Compound; Space group; Theory; Result
C8H15N3S; P-1; r2SCAN+rVV10 shifted to the HSE06 gap; "refractive index at 589 nm (at 34° from c) 1.61; refractive index at 589 nm (at 43° from a) 1.76; refractive index at 589 nm (at 29° from b) 1.99"
Cs2SBr4; I4/mmm; r2SCAN+rVV10 shifted to the HSE06 gap; "refractive index at 589 nm (across c) 2.24; refractive index at 589 nm (along c) 1.64"
C14H12F3NO4; P-1; r2SCAN+rVV10 shifted to the HSE06 gap; "refractive index at 589 nm (at 36° from a) 1.48; refractive index at 589 nm (at 22° from c) 1.80; refractive index at 589 nm (at 53° from b) 2.17"
Bi2Ag2NaCs3; Pm; r2SCAN shifted to the HSE06 gap + SOC; "refractive index at 589 nm (at 16° from a) 2.92; refractive index at 589 nm (at 29° from c) 3.89; refractive index at 589 nm (along b) 3.80"
Mg2NH; I4_1/amd; r2SCAN shifted to the HSE06 gap; "refractive index at 589 nm (across c) 2.21; refractive index at 589 nm (along c) 2.17"
FeCuI2Cl2; P1; r2SCAN+U+rVV10 shifted to the HSE06 gap; "refractive index at 589 nm (at 23° from b) 2.63; refractive index at 589 nm (at 9° from a) 3.05; refractive index at 589 nm (at 49° from c) 3.77"
MgGeN2; I-42d; r2SCAN shifted to the HSE06 gap; "refractive index at 589 nm (across c) 2.15; refractive index at 589 nm (along c) 2.20"
V6O5F19; P1; r2SCAN+U+rVV10 shifted to the HSE06 gap; "refractive index at 589 nm (at 42° from a) 1.75; refractive index at 589 nm (at 9° from c) 1.87; refractive index at 589 nm (at 40° from b) 1.95"
TlLi4SbO6; C2; r2SCAN shifted to the HSE06 gap; "refractive index at 589 nm (nearly perpendicular to the ab plane) 1.91; refractive index at 589 nm (at 5° from a) 1.97; refractive index at 589 nm (along b) 1.98"
PdC10N2H10Cl6; P-1; r2SCAN+rVV10 shifted to the HSE06 gap; "refractive index at 589 nm (at 32° from a) 1.62; refractive index at 589 nm (at 33° from c) 1.93; refractive index at 589 nm (at 39° from b) 2.00"
NaSbI4; C2/m; r2SCAN shifted to the HSE06 gap + SOC; "refractive index at 589 nm (at 53° from c) 2.91; refractive index at 589 nm (at 24° from a) 3.01; refractive index at 589 nm (along b) 3.29"
LaKO2; P6_3/mmc; r2SCAN shifted to the HSE06 gap; "refractive index at 589 nm (across c) 1.90; refractive index at 589 nm (along c) 1.80"